Computed values

## Yb-doped polar orthorhombic HfO<sub>2</sub> (Pca2₁) with Yb on 12.5% of cation sites and charge-compensating vacancies on 3.12% of O sites, unstressed, disorder represented by a single Hf<sub>28</sub>Yb<sub>4</sub>O<sub>62</sub> quasirandom cell
r2SCAN results
mean static dielectric constant at fixed strain: 22.1
static k value along the long a-axis at fixed strain: 19.1
ε<sub>22</sub>(0), electronic plus ionic, at fixed strain: 22.6
static dielectric constant parallel to the polarization axis c at constant strain: 24.5